| compound | symmetry | functional | result |
|---|---|---|---|
| Sn6CaSr | P4/mmm | r2SCAN meta-GGA | Sr 4d projected DOS at the Fermi level (states/eV per Sr atom) 0.19; Ca 3d projected DOS at the Fermi level (states/eV per Ca atom) 0.17; Sn 5s projected DOS at the Fermi level (states/eV per Sn atom) 0.025; Sn 5p projected DOS at the Fermi level (states/eV per Sn atom) 0.23 |
| Sn2Ni9Te | P4/mmm | r2SCAN meta-GGA | Ni 3d projected DOS at the Fermi level (states/eV per Ni atom) 0.67; Sn 5s projected DOS at the Fermi level (states/eV per Sn atom) 0.014; Sn 5p projected DOS at the Fermi level (states/eV per Sn atom) 0.19; Te 5s projected DOS at the Fermi level (states/eV per Te atom) 0.034; Te 5p projected DOS at the Fermi level (states/eV per Te atom) 0.67 |
| Zn7Ni5Sr | Imm2 | r2SCAN meta-GGA | Sr 4d projected DOS at the Fermi level (states/eV per Sr atom) 0.39; Ni 3d projected DOS at the Fermi level (states/eV per Ni atom) 0.48; Zn 3d projected DOS at the Fermi level (states/eV per Zn atom) 0.008 |
| VCu2 | I4/mmm | r2SCAN meta-GGA | V 3d projected DOS at the Fermi level (states/eV per V atom) 1.06; Cu 3d projected DOS at the Fermi level (states/eV per Cu atom) 0.16 |
| PdAg3F8 | C222 | r2SCAN meta-GGA | Ag 4d projected DOS at the Fermi level (states/eV per Ag atom) 1.16; Pd 4d projected DOS at the Fermi level (states/eV per Pd atom) 0.12; F 2p projected DOS at the Fermi level (states/eV per F atom) 0.23 |
| IrLa2Si3 | P6/mmm | r2SCAN meta-GGA | La 5d projected DOS at the Fermi level (states/eV per La atom) 0.42; La 4f projected DOS at the Fermi level (states/eV per La atom) 0.053; Ir 5d projected DOS at the Fermi level (states/eV per Ir atom) 0.29; Si 3p projected DOS at the Fermi level (states/eV per Si atom) 0.17 |
| Ir2Ga | Cmc21 | r2SCAN meta-GGA | Ir 5d projected DOS at the Fermi level (states/eV per Ir atom) 1.06; Ga 4s projected DOS at the Fermi level (states/eV per Ga atom) 0.035; Ga 4p projected DOS at the Fermi level (states/eV per Ga atom) 0.12 |
| NiCo4 | Immm | r2SCAN meta-GGA | Co 3d projected DOS at the Fermi level (states/eV per Co atom) 0.75; Ni 3d projected DOS at the Fermi level (states/eV per Ni atom) 0.86 |
| Zr2HfAs3 | Immm | r2SCAN meta-GGA | Hf 5d projected DOS at the Fermi level (states/eV per Hf atom) 0.56; Zr 4d projected DOS at the Fermi level (states/eV per Zr atom) 0.85; As 4s projected DOS at the Fermi level (states/eV per As atom) 0.010; As 4p projected DOS at the Fermi level (states/eV per As atom) 0.10 |
| V2RhS4 | C2/m | r2SCAN meta-GGA | Rh 4d projected DOS at the Fermi level (states/eV per Rh atom) 0.65; V 3d projected DOS at the Fermi level (states/eV per V atom) 0.91; S 3p projected DOS at the Fermi level (states/eV per S atom) 0.15 |
| Hf2GaAs3 | P-4m2 | r2SCAN meta-GGA | Hf 5d projected DOS at the Fermi level (states/eV per Hf atom) 0.34; Ga 4s projected DOS at the Fermi level (states/eV per Ga atom) 0.051; Ga 4p projected DOS at the Fermi level (states/eV per Ga atom) 0.25; As 4s projected DOS at the Fermi level (states/eV per As atom) 0.014; As 4p projected DOS at the Fermi level (states/eV per As atom) 0.20 |
| Fe6TiP4 | P-6m2 | r2SCAN meta-GGA | Ti 3d projected DOS at the Fermi level (states/eV per Ti atom) 0.32; Fe 3d projected DOS at the Fermi level (states/eV per Fe atom) 0.32; P 3p projected DOS at the Fermi level (states/eV per P atom) 0.044 |
| GaZn5Zr6 | Immm | r2SCAN meta-GGA | Zr 4d projected DOS at the Fermi level (states/eV per Zr atom) 0.88; Zn 3d projected DOS at the Fermi level (states/eV per Zn atom) 0.012; Ga 4s projected DOS at the Fermi level (states/eV per Ga atom) 0.027; Ga 4p projected DOS at the Fermi level (states/eV per Ga atom) 0.19 |
| Ba2Pd3PtIn4 | P-4m2 | r2SCAN meta-GGA | Ba 5d projected DOS at the Fermi level (states/eV per Ba atom) 0.54; Pd 4d projected DOS at the Fermi level (states/eV per Pd atom) 0.20; Pt 5d projected DOS at the Fermi level (states/eV per Pt atom) 0.30; In 5s projected DOS at the Fermi level (states/eV per In atom) 0.071; In 5p projected DOS at the Fermi level (states/eV per In atom) 0.65 |
| InTi4C2Te | P-6m2 | r2SCAN meta-GGA | Ti 3d projected DOS at the Fermi level (states/eV per Ti atom) 0.49; In 5s projected DOS at the Fermi level (states/eV per In atom) 0.023; In 5p projected DOS at the Fermi level (states/eV per In atom) 0.092; C 2p projected DOS at the Fermi level (states/eV per C atom) 0.021; Te 5s projected DOS at the Fermi level (states/eV per Te atom) 0.002; Te 5p projected DOS at the Fermi level (states/eV per Te atom) 0.10 |
| Pd7La3As4 | C2/m | r2SCAN meta-GGA | La 5d projected DOS at the Fermi level (states/eV per La atom) 0.20; La 4f projected DOS at the Fermi level (states/eV per La atom) 0.040; Pd 4d projected DOS at the Fermi level (states/eV per Pd atom) 0.25; As 4s projected DOS at the Fermi level (states/eV per As atom) 0.015; As 4p projected DOS at the Fermi level (states/eV per As atom) 0.33 |
| GaV | P4/mmm | r2SCAN meta-GGA | V 3d projected DOS at the Fermi level (states/eV per V atom) 0.80; Ga 4s projected DOS at the Fermi level (states/eV per Ga atom) 0.015; Ga 4p projected DOS at the Fermi level (states/eV per Ga atom) 0.15 |
| Sn2IrMg8 | Immm | r2SCAN meta-GGA | Ir 5d projected DOS at the Fermi level (states/eV per Ir atom) 0.17; Sn 5s projected DOS at the Fermi level (states/eV per Sn atom) 0.035; Sn 5p projected DOS at the Fermi level (states/eV per Sn atom) 0.46 |
| In3Nb2Ti3 | Immm | r2SCAN meta-GGA | Ti 3d projected DOS at the Fermi level (states/eV per Ti atom) 0.83; Nb 4d projected DOS at the Fermi level (states/eV per Nb atom) 0.73; In 5s projected DOS at the Fermi level (states/eV per In atom) 0.014; In 5p projected DOS at the Fermi level (states/eV per In atom) 0.15 |
| Ti6RhS12 | C2/m | r2SCAN meta-GGA | Rh 4d projected DOS at the Fermi level (states/eV per Rh atom) 0.57; Ti 3d projected DOS at the Fermi level (states/eV per Ti atom) 0.60; S 3p projected DOS at the Fermi level (states/eV per S atom) 0.088 |
| AgPt4La2P3 | P-4m2 | r2SCAN meta-GGA | La 5d projected DOS at the Fermi level (states/eV per La atom) 0.54; La 4f projected DOS at the Fermi level (states/eV per La atom) 0.11; Pt 5d projected DOS at the Fermi level (states/eV per Pt atom) 0.42; Ag 4d projected DOS at the Fermi level (states/eV per Ag atom) 0.062; P 3p projected DOS at the Fermi level (states/eV per P atom) 0.44 |
| Zn6Pd3Mg2 | P-1 | r2SCAN meta-GGA | Pd 4d projected DOS at the Fermi level (states/eV per Pd atom) 0.11; Zn 3d projected DOS at the Fermi level (states/eV per Zn atom) 0.005 |
| AlGaAg3 | Cmcm | r2SCAN meta-GGA | Ag 4d projected DOS at the Fermi level (states/eV per Ag atom) 0.046; Ga 4s projected DOS at the Fermi level (states/eV per Ga atom) 0.11; Ga 4p projected DOS at the Fermi level (states/eV per Ga atom) 0.32; Al 3p projected DOS at the Fermi level (states/eV per Al atom) 0.32 |
| rock-salt YP | Fm-3m | r2SCAN meta-GGA | Y 4d projected DOS at the Fermi level (states/eV per Y atom) 0.071; P 3p projected DOS at the Fermi level (states/eV per P atom) 0.071 |
| MgNi2Zn | P4/mmm | r2SCAN meta-GGA | Ni 3d projected DOS at the Fermi level (states/eV per Ni atom) 0.27; Zn 3d projected DOS at the Fermi level (states/eV per Zn atom) 0.012 |
| TlICl5 | C2/c | r²SCAN+rVV10 | Tl 6s projected DOS at the Fermi level (states/eV per Tl atom) 0.24; Tl 6p projected DOS at the Fermi level (states/eV per Tl atom) 0.026; I 5p projected DOS at the Fermi level (states/eV per I atom) 0.041; Cl 3p projected DOS at the Fermi level (states/eV per Cl atom) 0.065 |
| Zn3Au2Hf | P6/mmm | r2SCAN meta-GGA | Hf 5d projected DOS at the Fermi level (states/eV per Hf atom) 0.86; Au 5d projected DOS at the Fermi level (states/eV per Au atom) 0.079; Zn 3d projected DOS at the Fermi level (states/eV per Zn atom) 0.006 |
| Sn7Ga2Ba3 | P2/m | r2SCAN meta-GGA | Ba 5d projected DOS at the Fermi level (states/eV per Ba atom) 0.39; Ga 4s projected DOS at the Fermi level (states/eV per Ga atom) 0.12; Ga 4p projected DOS at the Fermi level (states/eV per Ga atom) 0.14; Sn 5s projected DOS at the Fermi level (states/eV per Sn atom) 0.086; Sn 5p projected DOS at the Fermi level (states/eV per Sn atom) 0.41 |
| In4Pt4La3 | Immm | r2SCAN meta-GGA | La 5d projected DOS at the Fermi level (states/eV per La atom) 0.68; La 4f projected DOS at the Fermi level (states/eV per La atom) 0.086; Pt 5d projected DOS at the Fermi level (states/eV per Pt atom) 0.15; In 5s projected DOS at the Fermi level (states/eV per In atom) 0.038; In 5p projected DOS at the Fermi level (states/eV per In atom) 0.42 |
| IrCrSrP2 | I-4m2 | r2SCAN meta-GGA | Sr 4d projected DOS at the Fermi level (states/eV per Sr atom) 0.22; Cr 3d projected DOS at the Fermi level (states/eV per Cr atom) 0.43; Ir 5d projected DOS at the Fermi level (states/eV per Ir atom) 0.44; P 3p projected DOS at the Fermi level (states/eV per P atom) 0.22 |
| Fe2CoPd3 | Cmmm | r2SCAN meta-GGA | Fe 3d projected DOS at the Fermi level (states/eV per Fe atom) 0.82; Co 3d projected DOS at the Fermi level (states/eV per Co atom) 0.70; Pd 4d projected DOS at the Fermi level (states/eV per Pd atom) 0.23 |
| Remeika phase Sn13Rh4Sr3 | - | r2SCAN meta-GGA | Sr 4d projected DOS at the Fermi level (states/eV per Sr atom) 0.31; Rh 4d projected DOS at the Fermi level (states/eV per Rh atom) 0.35; Sn 5s projected DOS at the Fermi level (states/eV per Sn atom) 0.084; Sn 5p projected DOS at the Fermi level (states/eV per Sn atom) 0.43 |